Formula  Space group  System  Theory  Work function [eV]
ZrPdGe (001) surface  No. 62  -  DFT-r2SCAN  4.23
LaPd2O4  I41/a  (211) surface  DFT-r2SCAN  4.58